Simulation summary

## monoclinic MnGeS4 (space group C2/m)
r²SCAN+rVV10 results
K0: 40 GPa

## Cd5TeS4 (space group R3m)
r²SCAN+rVV10 results
K0: 57 GPa